Calculated properties

Within r2SCAN+rVV10, an isolated slab with 6 metal-atom layers built from bulk ferroelectric Pca21 HfO2 in the (001) orientation (polar axis [001], 1×2 slab with 2 OH⁻ added to the positively poled face and 2 H⁺ to the negatively poled face, 2 Hf replaced by La and 1 O removed per 52 Å² cell, La in the outermost cation layer of the positively poled face) (remark: not checked against measurements) is found to have a mean effective coordination number of La of 6.1, a mean bond length of La of 2.457 Å, a mean Bader charge of La of 2.17 e, a shortest distance from La to La of 3.67 Å, a shortest distance from La to O vacancy of 2.20 Å and a mean change in the bond vectors far from the dopants of 0.02 Å.